Computed values

r2SCAN+rVV10 run on Al:HfO₂ in the non-polar Pbcn phase, with Al on 6.25% of cation sites and compensating V_O on 1.56% of O sites, stress-free, Hf₃₀Al₂O₆₃ SQS supercell, one configuration finished: Bader charge of Al (average) = 2.60 e, Bader charge of Hf (average) = 2.73 e, Bader charge of O (average) = -1.38 e
r2SCAN+rVV10 run on Al-doped polar orthorhombic ZrO₂ (Pca2₁) with Al on 6.25% of cation sites and charge-compensating vacancies on 1.56% of O sites, (111) thin film under 0% biaxial strain, one quasirandom Zr₃₀Al₂O₆₃ supercell finished: Bader charge of Al (average) = 2.59 e, Bader charge of Zr (average) = 2.69 e, Bader charge of O (average) = -1.36 e
r2SCAN+rVV10 run on vacancy-compensated antipolar Pbca-HfO₂ (12.5 cation% Al, 6.25 cation% Ge, 3.12% of O sites vacant), stress-free, Hf₂₆Al₄Ge₂O₆₂ SQS supercell, one configuration finished: Bader charge of Al (average) = 2.59 e, Bader charge of Hf (average) = 2.72 e, Bader charge of Ge (average) = 2.52 e, Bader charge of O (average) = -1.39 e
r2SCAN+rVV10 run on Al:HfO₂ in the non-polar Pbcn phase, with Al on 6.25% of cation sites and compensating V_O on 1.56% of O sites, coherent with the (001) plane of the polar phase at -3% biaxial strain, in its own most stable orientation, one SQS supercell (Hf₃₀Al₂O₆₃) finished: Bader charge of Al (average) = 2.60 e, Bader charge of Hf (average) = 2.73 e, Bader charge of O (average) = -1.38 e
r2SCAN+rVV10 run on gallium-doped Al₀.₈₃Sc₀.₁₇N, hexagonal BN-like polymorph with planarity enforced, 8.33% cation-site doping, stress-free, Al₃₆Sc₈Ga₄N₄₈ SQS supercell, one configuration finished: Bader charge of Al (average) = 2.52 e, Bader charge of Ga (average) = 1.71 e, Bader charge of Sc (average) = 1.88 e, Bader charge of N (average) = -2.35 e
r2SCAN+rVV10 run on wurtzite AlN doped with 33.3% Sc on the cation sites, with the dopants aligned in continuous columns along the c axis, supercell of Al₃₂Sc₁₆N₄₈, σ_ij = 0 for all components finished: Bader charge of Al (average) = 2.49 e, Bader charge of Sc (average) = 1.89 e, Bader charge of N (average) = -2.29 e
r2SCAN+rVV10 run on lutetium-doped AlN, hexagonal BN-like polymorph with planarity enforced, 8.33% cation-site doping, in-plane lattice fixed to that of wurtzite (0001) at -3% biaxial strain, one Al₄₄Lu₄N₄₈ special quasirandom structure finished: Bader charge of Al (average) = 2.52 e, Bader charge of Lu (average) = 1.89 e, Bader charge of N (average) = -2.47 e
r2SCAN+rVV10 run on Al₀.₆₇Sc₀.₃₃N (wurtzite), Ga content 16.7% of cation sites, (0001) thin film under +1% biaxial strain, one quasirandom Al₂₄Sc₁₆Ga₈N₄₈ supercell finished: Bader charge of Al (average) = 2.49 e, Bader charge of Sc (average) = 1.89 e, Bader charge of Ga (average) = 1.63 e, Bader charge of N (average) = -2.15 e
r2SCAN+rVV10 run on Al₀.₇₅Sc₀.₂₅N (wurtzite), Gd content 4.17% of cation sites, stress-free, Al₃₄Sc₁₂Gd₂N₄₈ SQS supercell, one configuration finished: Bader charge of Al (average) = 2.49 e, Bader charge of Sc (average) = 1.89 e, Bader charge of Gd (average) = 1.86 e, Bader charge of N (average) = -2.31 e
r2SCAN+rVV10 run on wurtzite AlN co-doped with 25% Mg and 25% Zr on the cation sublattice, with the dopants forming complete columns along the c axis, supercell of Al₂₄Mg₁₂Zr₁₂N₄₈, σ_ij = 0 for all components finished: Bader charge of Al (average) = 2.49 e, Bader charge of Mg (average) = 1.70 e, Bader charge of Zr (average) = 2.30 e, Bader charge of N (average) = -2.25 e
r2SCAN+rVV10 run on monoclinic P21/c HfO₂ with 12.5% cation-site Al doping and 3.12% of O sites vacant for charge compensation, stress-free, Hf₂₈Al₄O₆₂ SQS supercell, one configuration finished: Bader charge of Al (average) = 2.59 e, Bader charge of Hf (average) = 2.71 e, Bader charge of O (average) = -1.39 e
r2SCAN+rVV10 run on layered hexagonal AlN alloyed with Zn and Si (12.5% and 12.5% of the cation sublattice, respectively), flat layers imposed, stress-free, Al₃₆Zn₆Si₆N₄₈ SQS supercell, one configuration finished: Bader charge of Al (average) = 2.53 e, Bader charge of Si (average) = 3.16 e, Bader charge of Zn (average) = 1.16 e, Bader charge of N (average) = -2.43 e